[PBEsol ΔSCF on r²SCAN+rVV10 geometries] clean anatase TiO2(101), C atom (bonded to H and 2 C; one of 2 alike) of intact adsorbed thiophene, surface concentration Γ = 0.86 nm⁻² (remark: its lab check passed, but had no case like this): C 1s core ionization energy (relative to the vacuum level of the surface with no adsorbate, calibrated using one experimental peak) = 290.03 eV